Within DFT-r2SCAN, interstitial Cl (Cl_i) in ordered AlSb0.125As0.875 (#216) (chemically ordered alloy) is found to have a distance from the Cl atom to its nearest neighbour, Al (charge +1) of 2.20 Å and a distance from the Cl atom to its nearest neighbour, Al (charge -1) of 2.44 Å.